Calculated properties

Task: estimate the r2SCAN+rVV10 result for TaSeAt (F-43m, cubic).
Answer: magnitude of the Ta spin magnetic moment with spin-orbit coupling 0.24 μ_B